1. Al₂SeS, two-dimensional crystal, two layers, parallel, Se over S: PBE+D3(BJ) (remark: doubtful) VBM depth below vacuum 5.9 eV